GeSb$_{2}$Te$_{4}$ (GST124), 2D sheet by PBEsol (remark: doubtful) -> electron affinity 4.72 eV
ordered AlSe$_{0.5}$S$_{0.5}$ (P$\bar{6}$m2, #187), -2.25% biaxial strain in the (0001) plane, other dimensions held by PET-OMAD-S+D3(BJ) (machine-learned potential) -> total energy per atom referenced to zero strain 9.348 meV atom⁻¹, mean in-plane stress (negative in compression) -3.192 GPa